Calculated properties

HSE06 gives a chromium-for-gallium substitution in InGaZnO4 (IGZO) in No. 10 (Ga and Zn ordered in rows, charge +1, spin 1, about Cs symmetry, nucleus: Cr with 5 O at 1.75 to 2.09 Å, part of the defect and with the most spin) (remark: transition-metal guests' couplings missed their lab check; the orbital term is left out, and may be large) an isotropic ⁵³Cr hyperfine coupling a of 26.2 MHz and an axial ⁵³Cr hyperfine coupling b (A∥ = a + 2b) of -11.9 MHz. PBEsol on HSE06 geometries gives chromium in an interstitial position next to a substitutional boron impurity in Si (silicon) (charge 0, spin 5/2, about C3v symmetry, nucleus: Cr with 1 B at 2.25 Å and 9 Si at 2.47 to 2.79 Å, part of the defect and with the most spin) (remark: transition-metal guests' couplings missed their lab check; the orbital term is left out, and may be large) an isotropic ⁵³Cr hyperfine coupling a of 12.7 MHz and an axial ⁵³Cr hyperfine coupling b (A∥ = a + 2b) of 0.33 MHz. DD-PBE0 on HSE06 geometries predicts that Cr on Si's site in beta-Si3N4 in P63/m (charge +1, spin 1/2, about Cs symmetry, nucleus: Cr with 4 N at 1.77 to 1.79 Å, part of the defect and with the most spin) (remark: transition-metal guests' couplings missed their lab check; the orbital term is left out, and may be large) has an isotropic ⁵³Cr hyperfine coupling a of 19.0 MHz and an axial ⁵³Cr hyperfine coupling b (A∥ = a + 2b) of -21.9 MHz. DD-PBE0 on HSE06 geometries predicts that a chromium-for-aluminum substitution in α-aluminum oxide (charge 0, spin 3/2, about C3 symmetry, nucleus: Cr with 6 O at 1.94 to 1.99 Å, part of the defect and with the most spin) (remark: transition-metal guests' couplings missed their lab check; the orbital term is left out, and may be large) has an isotropic ⁵³Cr hyperfine coupling a of 31.0 MHz and an axial ⁵³Cr hyperfine coupling b (A∥ = a + 2b) of -0.31 MHz. HSE06 gives Cr on Ga's site in β-Ga2O3 in C2/m (charge +1, spin 1, on the Ga site with 6 O at a mean 2.00 Å, about Cs symmetry, nucleus: Cr with 6 O at 1.85 to 2.02 Å, part of the defect and with the most spin) (remark: transition-metal guests' couplings missed their lab check; the orbital term is left out, and may be large) an isotropic ⁵³Cr hyperfine coupling a of 28.7 MHz and an axial ⁵³Cr hyperfine coupling b (A∥ = a + 2b) of -9.40 MHz. PBEsol on HSE06 geometries predicts that Cr on In's site in bixbyite In2O3 in Ia-3 (charge +1, spin 1, on the In site with 6 O at a mean 2.19 Å, about C2 symmetry, nucleus: Cr with 6 O at 1.90 to 2.12 Å, part of the defect and with the most spin) (remark: transition-metal guests' couplings missed their lab check; the orbital term is left out, and may be large) has an isotropic ⁵³Cr hyperfine coupling a of 26.2 MHz and an axial ⁵³Cr hyperfine coupling b (A∥ = a + 2b) of -6.72 MHz. PBEsol on HSE06 geometries predicts that a chromium-for-zinc substitution in ZnO (zinc oxide) (charge +2, spin 1, about C3v symmetry, nucleus: Cr with 4 O at 1.78 to 1.79 Å, part of the defect and with the most spin) (remark: transition-metal guests' couplings missed their lab check; the orbital term is left out, and may be large) has an isotropic ⁵³Cr hyperfine coupling a of 22.9 MHz and an axial ⁵³Cr hyperfine coupling b (A∥ = a + 2b) of -1.49 MHz.